{"compound": "WMoSi2C4", "space_group": "P3m1", "method": "PBEsol", "lattice constant a [Å]": 3.091, "lattice constant c [Å]": 11.02, "density [g/cm³]": 6.994, "mean distance to the nearest neighbour [Å]": 1.918, "shortest distance from W to its first shell of neighbours [Å]": 2.007, "longest distance from W to its first shell of neighbours [Å]": 2.098}
{"compound": "barium zirconium titanium oxide Ba2ZrTiO6", "space_group": "Fm-3m", "system": "+1% uniaxial strain parallel to [110]", "method": "PBEsol", "energy relative to the unstrained cell [meV/atom]": 1.096, "uniaxial stress, positive in tension [GPa]": 2.539}
{"compound": "CuPt-ordered GaP0.5As0.5", "method": "PBE+D3", "remark": "doubtful: it includes the strain energy of another functional's geometry", "energy of formation [eV/atom]": -0.39}
{"compound": "tantalum arsenide Ta3As5", "space_group": "P4/mmm", "method": "MS2", "density of states within about 0.2 eV of the Fermi level [states/eV per atom]": 0.705}
{"compound": "intermetallic CsYAg8", "space_group": "C2/m", "method": "PBE", "density of states within about 0.2 eV of the Fermi level [states/eV per atom]": 0.375}
{"compound": "NaCdSb", "space_group": "Pnma", "system": "-0.8% biaxial strain in the (001) plane", "method": "PBEsol", "lowest optical phonon at the zone centre (negative if imaginary) [cm⁻¹]": 34.77}
{"compound": "TiSe2O6", "space_group": "P21/c", "system": "biaxially strained by +3% in the (100) plane, cell otherwise fixed", "method": "PBE", "remark": "without LO-TO splitting", "top optical phonon [cm-1]": 849}
{"compound": "BaSrTi2O6", "space_group": "P4/mmm", "method": "r2SCAN", "remark": "doubtful", "hole mass (harmonic mean over directions) [m_e]": 1.168}